Computed values

Hf4Co7Ge6 [Im-3m], at 7.5 GPa
functional: DFT-PBEsol
a-axis length: 7.648 Å
ρ: 11.60 g/cc
mean nearest-neighbour distance: 2.453 Å
minimum first-shell distance around Co: 2.372 Å
distance from cobalt to the furthest atom in its first coordination sphere: 2.420 Å
change in cell volume: -3.514 %

Pb2ZrTiO6 [Cm]
functional: SevenNet-l3i5 (machine-learned potential)
remark: without LO-TO splitting
ω_max(Γ): 680 cm^-1

TaO2F [P42/mmc], -0.8% biaxial strain in the (100) plane
functional: DFT-PBEsol
E_strained − E_unstrained: 3.945 meV/atom
mean in-plane stress (negative in compression): -4.855 GPa

FeCoB2 [P21/m]
functional: DFT (LDA)
remark: doubtful: it includes the strain energy of another functional's geometry
formation enthalpy: -0.51 eV per atom